Simulation summary

According to DFT (PBEsol), hexagonal NaLuTe2 [P63/mmc] has a volume of 30.2 Å³ per atom.
At the rigid-ion Morse (force field) level, cubic ordered SrZr0.5Ti0.5O3 [Fm-3m] shows a volume of 13.1 Å³ per atom.
At the PET-OMat-S (machine-learned potential) level, Co2GaGe [Fm-3m] (remark: without LO-TO splitting) shows a highest optical phonon frequency at Γ of 206 1/cm.
According to PET-OMAD-S (machine-learned potential), tetragonal YZrPt2 [P4/mmm] has a lowest Γ-point phonon frequency excluding acoustic modes (imaginary reported as negative) of 65.01 1/cm.
According to mBEEF, trigonal Ta4MoSi3C8 [P3m1] has a volume of 12.4 Å³ per atom.
According to PET-OMat-S (machine-learned potential), tetragonal Nb5MnRh4 [P4/mmm] (remark: doubtful: the cell is unstable against strain in DFT) has a VRH shear modulus G of 50.83 GPa, a polycrystalline Young's modulus (Hill) of 141.1 GPa, a C11 of 318.9 GPa, a C12 of 130.4 GPa, a C13 of 167.0 GPa and a C33 of 320.1 GPa.
At the DFT (r2SCAN) level, tetragonal Ti4VIn3 [I4/mmm] shows a volume of 17.9 Å³ per atom.
At the r2SCAN+D3(BJ) level, trigonal ordered SnTe0.25S1.75 [P3m1] (under biaxial strain of +3% in the (0001) plane) shows a lattice parameter a of 7.653 Å, a unit-cell parameter c of 5.969 Å, a volumetric mass density of 4.535 g/cm3, an average nearest-neighbour interatomic distance of 2.629 Å, a shortest bond length from Te to its first coordination sphere of 2.877 Å and a largest Te–ligand distance in the first coordination shell of 2.877 Å.
According to DFT (r2SCAN), monoclinic PdCo2Sn4 [C2/m] (under biaxial strain of +0.8% in the (100) plane) has a volume of 18.7 Å³ per atom.
According to PET-OMat-S (machine-learned potential), monoclinic ordered Mg0.5Zn0.5O [Cm] (under biaxial strain of +0.8% in the (001) plane) has a strain energy of 0.902 meV/atom and a ⟨σ_∥⟩ (tension positive) of 1.448 GPa.
At the revTPSS level, cubic TaCu2 [Fd-3m] shows a N(E) within ~0.2 eV of E_F of 1.734 states/eV per atom.
According to rSCAN, Mg3In2Pb3 [Immm] has a N(E) within ~0.2 eV of E_F of 0.409 states/eV per atom.
According to PET-OMAD-S (machine-learned potential), orthorhombic Ti2AuAg [Pmma] has a formation energy from the elements of -0.28 eV atom⁻¹.
According to DFT (r2SCAN), Sc4CoPt3 [Pmm2] has a net magnetic moment μ of 0.05 μB per atom.
According to rVV10, tetradymite-type Bi2Te2Se [R-3m] ([1-100] axis strained uniaxially by -1.5%) has a strain energy of 1.210 meV/atom and a uniaxial stress (+ tensile, − compressive) of -0.752 GPa.
At the r2SCAN+SOC level, cubic CrRh3 [Pm-3m] shows a net magnetic moment μ of 0.43 μB per atom.